Simulation summary

SnSi2Ge3 (No. 119), [100], [001] shear strain component = +1.2% by GGA-PBE -> E_strain 0.586 meV/atom, shear stress component 0.640 GPa
Fe2PtNi (No. 156) by SCAN -> DOS within ~0.2 eV of EF 0.904 states/eV per atom, mean Fermi velocity ⟨vF⟩ 3.277 10⁵ m/s, spin polarization around the Fermi energy -65.49 %, highest spin magnetic moment among all atomic sites 3.020 μB
Fe2Pt3Pd3 (No. 99), +0.8% biaxial strain parallel to (001) by GGA-PBEsol -> DOS within ~0.2 eV of EF 1.065 states/eV per atom, spin polarization around the Fermi energy -41.44 %, highest spin magnetic moment among all atomic sites 3.221 μB, ⟨σ∥⟩ (tension positive) 2.042 GPa
Cu3Pb (No. 187), lattice fixed to that of Cu3Ge by GGA-PBEsol -> DOS within ~0.2 eV of EF 0.287 states/eV per atom, mean Fermi velocity ⟨vF⟩ 9.933 10⁵ m/s